{"compound": "CdGa4O7", "space_group": "C2/c", "method": "DFT-r2SCAN", "highest principal lattice thermal conductivity (LTC) at room temperature from an r2SCAN phonon BTE calculation [W/m-K]": 7.04}
{"compound": "ordered BeTe0.5S0.5", "space_group": "I-42d", "method": "Boltzmann equation in r2SCAN", "coherence fraction κC/(κP + κC) at room temperature from r2SCAN BTE calculations [%]": 0.47, "max/min LTC anisotropy at room temperature (DFT-r2SCAN + BTE)": 1.12, "lattice thermal conductivity along the least conductive direction at room temperature (BTE, r2SCAN) [W/m-K]": 30.82, "r2SCAN BTE mode-averaged phonon linewidth normalized by frequency at room temperature [%]": 0.42, "average lattice thermal conductivity at room temperature from the Boltzmann transport equation with r2SCAN [W/m-K]": 32.09, "r2SCAN orientationally averaged lattice thermal conductivity κ_lat for 20 nm grains at room temperature [W/m-K]": 4.39}
{"compound": "Li2HgTl", "space_group": "P4/mmm", "method": "r2SCAN+rVV10", "bulk modulus B [GPa]": 37}
{"compound": "sudburyite (palladium antimonide)", "space_group": "P63/mmc", "method": "Eliashberg theory (on r2SCAN's linear response, with PBEsol's spin-orbit correction)", "λ⟨ω²⟩ [meV²]": 72.5, "logarithmic average phonon frequency ω_log in r2SCAN, including any spin-orbit correction [meV]": 9.3}
{"compound": "CsNdZnTe3", "space_group": "Cmcm", "method": "DFT-r2SCAN", "remark": "4f moments left out", "net spin moment [μ_B/atom]": 0.0}
{"compound": "ordered CdTe0.5Se0.5", "space_group": "R3m", "method": "strained cells' levels (r2SCAN, without spin-orbit coupling)", "deformation potential Ξ of the conduction band [eV]": 3.9}
{"compound": "AgZn2GaSe4", "space_group": "I-42m", "method": "DFT-r2SCAN", "lattice thermal conductivity along the a axis at room temperature from the Boltzmann transport equation with r2SCAN [W/m-K]": 3.14, "lattice thermal cond. κ_latt ∥ b (T = 300 K, r2SCAN, Boltzmann eq.) [W/m-K]": 3.14, "phonon thermal conductivity along the c axis at room temperature from r2SCAN Boltzmann transport calculations [W/m-K]": 3.05, "phonon mean free path at 50% cumulative lattice thermal conductivity at room temperature (BTE, r2SCAN) [nm]": 71.0, "isotopically pure average lattice thermal conductivity at room temperature (r2SCAN, BTE) [W/m-K]": 3.15, "four-phonon contribution to the total scattering rate of heat-carrying phonons at room temperature (BTE, r2SCAN) [%]": 21.0}
{"compound": "NaZn2InTe4 (101) surface", "space_group": "I-42m", "method": "r2SCAN+rVV10", "ionization energy [eV]": 5.2}
{"compound": "Zn3MoN4", "space_group": "Pmn21", "method": "r2SCANh", "calculated VBM–CBM gap [eV]": 3.2}
{"compound": "TiSn3O8", "space_group": "Immm", "method": "r2SCAN+rVV10", "net spin moment [μ_B/atom]": 0.0}
{"compound": "Tl2PbZrSe4", "space_group": "C2/c", "method": "a thermal average over PBEsol's bands (fitted to HSE06's)", "hole conductivity effective mass (HSE06 bands) [m_0]": 0.306}
{"compound": "Ag2HgSiSe2S2", "space_group": "P1", "method": "r2SCAN+rVV10", "theoretical density [g/cc]": 5.95, "energy above the convex hull of competing phases [meV per atom]": 36, "cohesive energy [eV/atom]": 3.29}
{"compound": "Zr2CO (100) surface", "space_group": "C2/c", "method": "DFT-r2SCAN", "surface energy per unit area [J m⁻²]": 1.7}
{"compound": "MnNi6As", "space_group": "P4/mmm", "method": "Meep, on r2SCAN", "extinction ratio of the wire-grid polariser at a wavelength of 193 nm [dB]": 17.6, "pass-axis transmittance of the wire grid at 193 nm [%]": 28}
{"compound": "Ti5Sn2C3 (01-18) surface", "space_group": "R-3m", "method": "DFT-r2SCAN", "E_vac − EF [eV]": 3.5}
{"compound": "Sr4Nb5O15", "space_group": "C2/m", "method": "DFT-r2SCAN", "shear elastic modulus [GPa]": 102, "modulus of elasticity [GPa]": 261}
{"compound": "Na3MoN3", "space_group": "Cc", "method": "DFT-r2SCAN", "static dielectric constant κ": 10}
{"compound": "ordered Sn0.5Ge0.25Si0.25", "space_group": "I-42d", "system": "temperature: 900", "method": "DFT-HSE06", "lattice thermal conductivity along the most conductive direction at 900 K from the Boltzmann transport equation with HSE06 [W/m-K]": 15.26, "average isotopically pure lattice thermal conductivity at 900 K (BTE, HSE06) [W/m-K]": 15.27, "proportion of heat-carrying phonon scattering due to 4-phonon interactions at 900 K (Peierls-Boltzmann equation, HSE06 hybrid functional) [%]": 43.5, "Λ50 at 900 K (phonon BTE, HSE06) [nm]": 476.7, "lattice thermal conductivity κa at 900 K (Boltzmann transport, HSE06 hybrid functional) [W/m-K]": 15.26, "bb component of the lattice thermal conductivity tensor at 900 K (BTE with HSE06 force constants) [W/m-K]": 15.26}
{"compound": "La3InTe6", "space_group": "Pnnm", "method": "r2SCAN+rVV10", "net spin moment [μ_B/atom]": 0.0}
{"compound": "PrAgAl2", "space_group": "R-3m", "system": "(10-14) surface", "method": "DFT-r2SCAN", "surface energy per unit area [J m⁻²]": 1.3}
{"compound": "Ba3In2P4", "space_group": "C2/c", "method": "DFT-HSE06", "net spin moment [μ_B/atom]": 0.0}
{"compound": "AlTa2O6 (21-1) surface", "space_group": "P21/c", "method": "DFT-r2SCAN", "ionization energy [eV]": 4.6}
{"compound": "YCu2Ge2 (103) surface", "space_group": "I4/mmm", "method": "r2SCAN+rVV10", "surface energy per unit area [J m⁻²]": 1.3}
{"compound": "6H hexagonal perovskite Ba3SrTa2O9", "method": "Boltzmann equation in r2SCAN", "r2SCAN BTE mode-averaged phonon linewidth normalized by frequency at room temperature [%]": 11.24}